First-principles data

| crystal | space group | functional | volume [Å³ per atom] |
|---|---|---|---|
| Zr2Ni2Sb | P4/mbm | DFT (r2SCAN) | 17.2 |
| Ni2Hf3SiGe3 | Cm | DFT (PBEsol) | 15.4 |